Calculated properties

Crystal & System & Theory & Remark & Result \\
\hline
wurtzite AlN & Ca$_\text{Al}$-V$_\text{N}$ complex, spin-polarized, total moment 1 μB at charge state -1 and 0 μB at charge state -2 & DD-r2SCAN & a lower electronic state was found; such values missed their lab check & relaxation energy in charge state -1, from the equilibrium geometry of charge state -2 0.78 eV; Huang–Rhys S of the final charge state -1 after a vertical transition at the geometry of charge state -2 22; effective phonon frequency ħΩ for charge state -1 in the -1/-2 configuration coordinate diagram 29 meV; relaxation energy in charge state -2, from the equilibrium geometry of charge state -1 0.73 eV; Huang–Rhys S of the final charge state -2 after a vertical transition at the geometry of charge state -1 16; effective phonon frequency ħΩ for charge state -2 in the -1/-2 configuration coordinate diagram 37 meV \\
AlF adlayer on Al-terminated Ni$_{2}$Al$_{3}$(10$\bar{1}$1) & surface cell area 1.21 nm² & rev-vdW-DF2 & lies above a mixture of thinner and denser layers in rev-vdW-DF2 & electron work function at a surface coverage of 2.5 nm⁻² 4.56 eV; layer-averaged Bader charge of the adsorbates at a surface density of 2.5 nm⁻² -0.15 e; electron work function at a surface coverage of 4.1 nm⁻² 5.17 eV; layer-averaged Bader charge of the adsorbates at a surface density of 4.1 nm⁻² -0.24 e; electron work function at a surface coverage of 6.6 nm⁻² 4.56 eV \\